{"compound": "Mg5Pt2", "space_group": "Ibam", "method": "r2SCAN meta-GGA", "formation energy per atom [eV/atom]": -0.7}
{"compound": "RbSr2La2BiCu3O10", "space_group": "P-1", "method": "r2SCAN meta-GGA", "formation energy per atom [eV/atom]": -2.2}
{"compound": "RbV4O10", "space_group": "C2/m", "method": "r2SCAN meta-GGA", "formation energy per atom [eV/atom]": -2.6}
{"compound": "Sr2CaO3", "space_group": "Fddd, #70", "method": "r2SCAN meta-GGA", "formation energy per atom [eV/atom]": -3.0}